DFT results

[PET-OMat-S (machine-learned potential)] rhombohedral Zr2GaN (space group No. 160), neutral nitrogen vacancy, pure-element reservoirs, 28-atom supercell: formation energy = 4.20 eV
[r2SCAN meta-GGA] BaSr3Pd (space group I4mm), (100) surface, 9.1 Å film: mean distance to the nearest neighbour = 3.007 Å, distance between the film's outermost nuclei = 6.522 Å, shortest distance between two atoms = 2.973 Å
[r2SCAN meta-GGA] tetragonal PtAu3 (space group No. 123), (110) surface plane, d_slab = 8.1 Å: mean distance to the nearest neighbour = 2.805 Å, distance between the film's outermost nuclei = 6.215 Å, shortest distance between two atoms = 2.750 Å
[GGA-PBEsol] epsilon-FeSi (space group P213): volume = 10.7 Å³/atom
[PET-OMAD-S (machine-learned potential)] MoCuAl4 (space group P4/mmm): volume = 16.8 Å³/atom
[GGA-PBEsol] orthorhombic ordered Mg0.5Zn0.5Au (space group No. 71): volume = 16.2 Å³/atom
[GGA-PBEsol] Sc6NiGa5 (space group Cmmm): elastic Debye temperature = 340.7 K
[N12] orthorhombic Sn2SSe2Te (space group No. 44), (110) surface plane, d_slab = 10.9 Å: density of states within about 0.2 eV of the Fermi level = 0.301 states/eV per atom
[HSE06 hybrid DFT] monoclinic La3NTe3 (space group No. 12), phosphorus substitutional on tellurium (next to 5 La and 1 Te), P doping level: 5.56%: lattice constant a = 8.704 Å, lattice constant b = 13.11 Å, lattice constant c = 7.880 Å, mean distance from the doped site to its 6 nearest neighbours = 3.096 Å, change in volume per atom = -1.190 %
[DFT-LDA] MoReS3Te (space group Pm): density of states within about 0.2 eV of the Fermi level = 0.599 states/eV per atom
[HSE06 hybrid DFT] tetragonal Na4UO5 (space group No. 87), (001) surface plane, d_slab = 4.6 Å: computed smallest direct gap = 4.081 eV
[GGA-PBEsol] tetragonal Cs2MgCdSb2 (space group No. 115): volume = 35.3 Å³/atom
[GGA-PBEsol] rhombohedral Be6NiZn (space group No. 166): density of states within about 0.4 eV of the Fermi level = 0.199 states/eV per atom
[r2SCAN+SOC] monoclinic TaMo4S10 (space group No. 8), free-standing 2D crystal, 1 monolayer: work function = 5.96 eV
[GGA-PBEsol] tetragonal Ca4PdAg (space group No. 124), (110) surface plane, d_slab = 10.4 Å: surface energy = 0.67 J/m2
[DFT-LDA] monoclinic Rb2Li2PbO4 (space group No. 12), (010) surface plane, d_slab = 6.9 Å: ionization potential = 4.31 eV
[HISS+SOC] MgCdZn3Te5 (space group Cm), (010) surface, 4.4 Å film: electron affinity = 2.79 eV
[r2SCAN meta-GGA] orthorhombic BaIn2Te4 (space group No. 66), bismuth substitutional on tellurium (site 1 of 2), site fraction 1/16: lattice constant a = 7.250 Å, lattice constant b = 12.24 Å, lattice constant c = 12.32 Å, mean distance from the doped site to its 2 nearest neighbours = 2.915 Å, change in volume per atom = 0.059 %
[r2SCAN meta-GGA] orthorhombic Cs2Pt3Te4 (space group No. 69), neutral cesium vacancy, 36 atoms/cell: mean outward shift of the defect site's first shell of neighbours = -0.082 Å, largest shift of a host atom = 1.924 Å
[SevenNet-l3i5+D3(BJ) (machine-learned potential)] WMoS3Se (space group Pmc21), Sb substituting for S (site 3 of 3), 1 in 12: substitution energy = 1.99 eV
[GGA-PBEsol] orthorhombic Ca5Bi3O (space group No. 69), tungsten substitutional on bismuth (9-fold site), site fraction 1/12: substitution energy = 7.03 eV
[r2SCAN+D3(BJ)] hexagonal CaPd6As4 (space group No. 187): density of states within about 0.4 eV of the Fermi level = 0.504 states/eV per atom
[AM05] hexagonal Ba2SrCl6 (space group No. 189), sulfur substitutional on chlorine (12-fold site), site fraction 1/36: computed widest gap near the Fermi level = 3.366 eV, computed gap between filled and empty levels = 0.201 eV
[HSE06 hybrid DFT] orthorhombic VMo (space group No. 59), tantalum substitutional on vanadium (next to 8 Mo and 6 V), Ta doping level: 25%: density of states within about 0.4 eV of the Fermi level = 0.626 states/eV per atom